First-principles data

| crystal | space group | theory | remark | bulk modulus [GPa] | experiment |
|---|---|---|---|---|---|
| Lu4NO3 | Pm-3m, no. 221 | HSE06 | - | 166 | - |
| NaAgTe | Cmme, no. 67 | r2SCAN | doubtful: it relaxed to a cell whose proportions differ from the given one's by over 8% | 16 | - |
| BaPt4Mg | F-43m, no. 216 | PBEsol | - | 144 | - |
| Rb2CaZnF6 | Fm-3m, no. 225 | SevenNet-l3i5+D3(BJ) (machine-learned potential) | - | 60 | - |
| Ni4MgIn5Sn2 | P-42m, no. 111 | PET-OMat-S (machine-learned potential) | - | 75 | - |
| BeAg2GeSe4 | I-42m | PET-OMat-S (machine-learned potential) | - | 53 | - |
| Ti2V2C3N | Cmmm | PBEsol | - | 289 | - |
| TiAgAu | I4mm, no. 107 | MACE-MPA-0 (machine-learned potential) | - | 140 | - |
| Hf2SnSiO8 | Cmm2, no. 35 | PET-OMat-S (machine-learned potential) | - | 210 | - |
| In3Al3PAs5 | P3m1, no. 156 | MACE-MPA-0 (machine-learned potential) | - | 64 | - |
| Pt5Al3 | Cmmm, no. 65 | PET-OMAD-S (machine-learned potential) | - | 209 | - |
| ScAlO3 | R32, no. 155 | PBEsol | - | 211 | ScAlO3 (orthorhombic perovskite, Pnma): bulk modulus 232 GPa (298 K) |
| Hf3As4 | I-43d | PBEsol | - | 130 | - |
| Be6ZnS2Se5 | R3m | PBEsol | - | 81 | - |
| YCu2Si | P63/mmc, no. 194 | PBEsol | - | 109 | - |
| RbCdSb | P63/mmc, no. 194 | PBEsol | - | 23 | - |
| Cs2ZnGeCl6 | Fm-3m, no. 225 | PET-OMAD-S (machine-learned potential) | - | 34 | - |
| Sc2AsN | P4/mmm, no. 123 | PBEsol | - | 123 | - |
| Ag2SiS3 | Cc, no. 9 | HISS | - | 56 | - |
| TiTaNb2 | Fm-3m, no. 225 | PBEsol | - | 169 | - |
| ZrMoGe2Sb2 | P4mm, no. 99 | PET-MAD-S 1.6 (machine-learned potential) | - | 105 | - |
| CaYAgGa | F-43m, no. 216 | PET-MAD-S 1.6 (machine-learned potential) | - | 52 | - |
| AgBa2Br5 | C2/c, no. 15 | PET-OMat-S (machine-learned potential) | - | 20 | - |
| inverse perovskite Ba3PbO | - | PBEsol | - | 40 | - |